When rubidium tantalum telluride (RbTaTe3) (No. 194) (element: Te) is calculated with r2SCAN+rVV10, the V_zz(Te) is 13.21 10²¹ V/m² and the EFG asymmetry parameter η at Te is 1.